First-principles data

Crystal; Symmetry; System; Functional; Kinetic energy of the struck atom (at 23.81 fs) [eV]; Kinetic energy of the struck atom (at 36.34 fs) [eV]; Kinetic energy of the struck atom (at 54.68 fs) [eV]; Kinetic energy of the struck atom (at 80.24 fs) [eV]; Kinetic energy of the struck atom (at 121.09 fs) [eV]; Kinetic energy of the struck atom (at 181.48 fs) [eV]
carborundum (SiC); P63mc; carbon recoil atom, 4H polytype, single trajectory of a 97.2 eV PKA on one of the inequivalent sites, coordinated by 4 Si, 192-atom supercell at 0 K, recoil direction about 3° from [000-1] and 3° from the direction to a bonded neighbor, impact parameter 0.1 Å with the Si atom 1.9 Å ahead; r²SCAN molecular dynamics; 13.35; 2.62; 2.05; 2.13; 0.62; 0.04